First-principles data

silicon substituting for tin in a free-standing black-phosphorus-like puckered SnS monolayer; dielectric-dependent range-separated hybrid r²SCAN (remark: the defect holds the carrier little better than the perfect sheet does; the same atoms are lower as another defect; one charge is never the lowest in HSE06 (negative U); an unsure charge correction; a charge is only barely stable; such values missed their lab check); double acceptor level (1−/2−) above E_v 2.66 eV; double acceptor level (1−/2−) below E_c 0.42 eV; defect level ε(-1/-2) with respect to the vacuum level -3.01 eV
adatom of Cl on the Se face of free-standing Janus 2H-MoSSe monolayer; HSE06 (remark: such values missed their lab check); acceptor level (0/1−) above E_v 0.92 eV; acceptor level (0/1−) below E_c 1.18 eV; defect level ε(0/-1) with respect to the vacuum level -5.15 eV
monoclinic HfO2, (Sr_Hf–Va_O) defect complex, 3-coordinate O site, mean O–Hf bond length 2.08 Å, spin-only moments 1 μB (charge +1) and 0 μB (charge 0); HSE06 (remark: one charge is never the lowest (negative U); the host itself traps this carrier about as well); donor level (1+/0) above E_v 0.49 eV; donor level (1+/0) below E_c 5.23 eV
YAl3N4 [Cm], vanadium (V, which isn't a vacancy) on Al's site, an ordered alloy, on the 2a site with 4 N neighbours at a mean 1.95 Å; DD-RSH-CAM (remark: less sure for a partly filled d or f shell; this method missed its lab check); double donor level (2+/1+) above E_v 1.28 eV; double donor level (2+/1+) below E_c 2.98 eV; donor level (1+/0) above E_v 1.88 eV; donor level (1+/0) below E_c 2.38 eV; acceptor level (0/1−) above E_v 3.96 eV; acceptor level (0/1−) below E_c 0.30 eV
luzonite Ga3AlAs4 [P-43m], Be_Ga center, ordered alloy; DD-RSH-CAM + a hydrogenic model with r²SCAN's band mass (remark: this method missed its lab check); acceptor level (0/1−) above E_v 0.04 eV; acceptor level (0/1−) below E_c 1.85 eV
InAlP2 [P-4m2], Zr_In center; DD-RSH-CAM (remark: less sure for a partly filled d or f shell; a lower state may be missing; a charge may not be stable; this method missed its lab check); acceptor level (0/1−) above E_v 2.32 eV; acceptor level (0/1−) below E_c 0.05 eV
an extra Pt atom in amorphous HfO2, mean over cells' lowest sites; r²SCAN (remark: not checked against measurements; a learned potential made the glass); transition level (4+/2+) above E_v 0.68 eV; transition level (2+/0) above E_v 1.88 eV; acceptor level (0/1−) above E_v 3.71 eV
C [Fd-3m], (Mg_C–C_i) defect complex, lowest-energy configuration for each charge state; HSE06; double acceptor level (1−/2−) above E_v 4.45 eV; pressure coefficient of ε(-1/-2) − E_V 2 meV/GPa; pressure dependence of the (-1/-2) level depth below E_C, d(E_C − E_T)/dP 3 meV/GPa